Computed values

Compound  Case  Theory  Remark  Result
extra O atom at an interstitial site near the amorphous HfO2/amorphous InGaZn4O7 interface  z = 0.5 Å into a-InGaZn4O7 (z = 0 at interface 1), nearest bonded atoms 2 O at q = +2, 2 Hf and 1 Zn at q = -2  HISS  one site in one model; the defect moves or rebonds away from this site; its depth differs with its charge; the same calculation in HSE06 missed its lab check  transition level above valence band of amorphous InGaZn4O7 (+2/0) 1.43 eV
ferroelectric orthorhombic hafnium(IV) oxide  Si_Hf-O_i associate, C1-symmetric defect at the 3-fold O site, q = -2  HSE06 at r2SCAN's lattice  -  mean distance from Si to 4 O neighbours (for the defect's Si) 1.676 Å; bond length O-Si (the shortest at the defect) 1.658 Å
amorphous Ga2O3  Ga atom (bonded to 5 O; 3.66 Å from the defect) at an O vacancy holding two H (charge 0; as two H on metals; the missing O was bonded to 3 Ga; nearest metals Ga at 1.9 Å, Ga at 2.2 Å, Ga at 2.6 Å, Ga at 2.7 Å and Ga at 2.9 Å)  r2SCAN  such values missed their lab check; a learned potential made the glass  quadrupole coupling C_Q of ⁷¹Ga 23.1 MHz; field-gradient asymmetry η 0.70
cerium-doped ZrO2 in the polar Pca2_1 phase, Ce on 12.5% of cation sites  (111) film, +2% biaxial strain, Zr28Ce4O64 SQS cell, homogeneous polarization switching via Pbcm with O crossing the cation planes  HSE06 on r2SCAN+rVV10 geometries  not checked against measurements  switching barrier 176.7 meV per formula unit